Simulation summary

## thermal ALD of NiSi on Ni/Si-terminated NiSi(111) from Ni(tmeda)Cl2, then SiH4, doses: 10 Pa for 2 s then 100 Pa for 10 s, with 5 s purges, tmeda: tetramethylethylenediamine
a mean-field microkinetic model on RPBE//rev-vdW-DF2 (worse than guessing on published processes) results
remark: this model missed its lab check; growth from the precursor alone may be false; the model has no sink for the precursor's carbon, so any that stays limits growth; some by-products' volatility is assumed; the precursor may be bound too weakly, as this method favours another spin; no growth of NiSi; that may be false, as this functional puts deposition too far uphill
net Ni atom uptake per ALD cycle at 100 °C: 0.00 atoms/nm²
net Si atom uptake per ALD cycle at 100 °C: 0.00 atoms/nm²

## NiSi2 ALD (thermal, substrate: Si-terminated NiSi2(111), pulse 1: Ni(acetylacetonate)2, pulse 2: SiH4), doses: 10 Pa for 2 s then 100 Pa for 10 s, with 5 s purges, acac: acetylacetonate
a mean-field microkinetic model on optB88-vdW//rev-vdW-DF2 (worse than guessing on published processes) results
remark: this model missed its lab check; the model has no sink for the precursor's carbon, so any that stays limits growth; saturation is unsure, as dense layers rebuild the surface; no growth of NiSi2, with solid SiO2 favoured; that may be false, as this functional puts deposition too far uphill
net Ni atom uptake per ALD cycle at 200 °C: 0.00 atoms/nm²
net Si atom uptake per ALD cycle at 200 °C: 0.00 atoms/nm²
net Ni atom uptake per ALD cycle at 400 °C: 0.00 atoms/nm²
net Si atom uptake per ALD cycle at 400 °C: 0.00 atoms/nm²

## thermal ALD of Ni2Si on Ni-terminated δ-Ni2Si(100) (axes b < a < c) from Ni(dmap)2, then SiHCl3, then H2, doses: 10 Pa for 2 s then 100 Pa for 10 s then 100 Pa for 10 s, with 5 s purges, dmap: 1-dimethylamino-2-propoxide
a mean-field microkinetic model on rev-vdW-DF2 (worse than guessing on published processes) results
remark: this model missed its lab check; growth from the precursor alone may be false; the model has no sink for the precursor's carbon, so any that stays limits growth; some by-products' volatility is assumed; self-limited growth; the amount may depend on the film's assumed reach
net Ni atom uptake per ALD cycle at 300 °C: 10 atoms/nm²
net Si atom uptake per ALD cycle at 300 °C: 5.0 atoms/nm²
net Ni atom uptake per ALD cycle at 400 °C: 7.2 atoms/nm²
net Si atom uptake per ALD cycle at 400 °C: 3.6 atoms/nm²